Simulation summary

Task: estimate the optB88-vdW//rev-vdW-DF2 result for CH2CCHCCH on the Ni/Si-terminated NiSi(010) surface (b < a < c setting) (remark: the same calculation in rev-vdW-DF2 missed its lab check).
Answer: adsorption energy (negative if bound) -4.28 eV and formation energy (against CH4(g) and H2(g)) 4.95 eV

Task: estimate the RPBE-D3//r²SCAN+rVV10 result for O3 adsorbed on amorphous SiO2 with 4.1 Si-CH3 per nm² (coverage 0.69 per nm², intact) (remark: not checked against measurements; one small patch, and a learned potential made the glass; at best metastable, as a reacted form is lower in r2SCAN+rVV10).
Answer: adsorption energy (negative if bound) -0.21 eV